{"compound": "bare Mo(110)", "system": "reaction Mo(C6H6)2 → C12H11Mo* + H* (by C-H scission) at a full inhibitor layer of butanethiol (bound by BuSH → C4H9S* + ½ H2; 5.9 per nm²), 1.54 nm² cell", "method": "r2SCAN+rVV10", "remark": "not checked against measurements; from a constrained structure, not a true saddle; the inhibitors move aside, over an unknown barrier", "activation energy E_a referenced to the adsorbed state [eV]": 6.76}
{"compound": "K-Au-Sn compound KAu₄Sn₂", "space_group": "#120", "system": "r2SCAN structure", "method": "LAK + Boltzmann transport with a constant relaxation time", "remark": "the same calculation in r2SCAN missed its lab check on Hall coefficients for a constant mean free path", "low-field Hall coefficient R_0 for H ∥ a at T = 295 K [×10⁻¹⁰ m³/C]": -3.63, "R_H (ordinary, B → 0, B ∥ c, T = 295 K, negative if electron-like) [×10⁻¹⁰ m³/C]": 11.3, "ordinary R_H at 295 K (low-field limit, directional average, negative if electron-like) [×10⁻¹⁰ m³/C]": 1.34}
{"compound": "an N dangling bond (backed by two Si) with added H near the interface of SiO2 on Si3N4", "system": "5.1 Å into the amorphous Si3N4 from interface 1", "method": "r²SCAN", "remark": "one site in one model; this method missed its lab check", "N–H interatomic distance, q = 0 [angstrom]": 1.014, "harmonic N-H stretch frequency at charge 0 [cm-1]": 3510, "anharmonically corrected N-H stretching frequency, q = 0 [cm-1]": 3364, "harmonic vibrational frequency of the N-D stretch, charge 0 [cm-1]": 2565, "anharmonic N–D stretching-mode wavenumber (q = 0) [cm-1]": 2486}
{"compound": "gas-phase dissociative ionization e⁻ + AlMe(iPr) → Al(iPr)⁺ + CH3 + 2 e⁻", "method": "CCSD(T)//ωB97X-D3(BJ)", "remark": "not checked against measurements", "thermodynamic threshold (T = 0 K) [eV]": 9.17}
{"compound": "gas-phase DI channel e⁻ + HfCl₄(C₂H₄) → 2e⁻ + HfCl₃(C₂H₄)⁺ + Cl", "method": "B2GP-PLYP-D3(BJ)//ωB97X-D3(BJ)", "remark": "not checked against measurements", "thermodynamic threshold (T = 0 K) [eV]": 11.25}
{"compound": "free-standing (101)-oriented anatase TiO₂ film (I41/amd, 4 cation layers thick)", "system": "2×1 cell, with 2 H2O taken up on each face per 39 Å² cell", "method": "one-shot HSE06 on r2SCAN+rVV10 orbitals and geometries", "remark": "this method missed its lab check; sensitive to the arrangement of H; the k-mesh can miss a band edge", "IP (bulk VBM, average of both sides) [eV]": 7.34}
{"compound": "dissociation of SiHN(C(CH₃)(NCH₃))(CH₃)* into Me-amd* and SiH* on Co/Si-terminated CoSi(100)", "system": "Me-amd: N,N'-dimethylacetamidinate", "method": "rev-vdW-DF2", "nitrogen-silicon distance in the activated complex (bond being broken) [angstrom]": 2.52, "rigid-slab imaginary frequency at the first-order saddle point, given as a positive number [cm-1]": 50, "net charge on the adsorbate at the saddle point (Bader partitioning) [e]": -0.28, "ΔZPE‡ (forward) [eV]": -0.02}
{"compound": "tantalum nitride Ta₂N", "space_group": "#164", "system": "random distribution of tantalum vacancies, 6.1 per 100 lattice sites, or 9% of the Ta sites", "method": "r2SCAN on PBEsol geometries", "approx. Ta share of PDOS(E_F) [%]": 93, "approx. N share of PDOS(E_F) [%]": 7}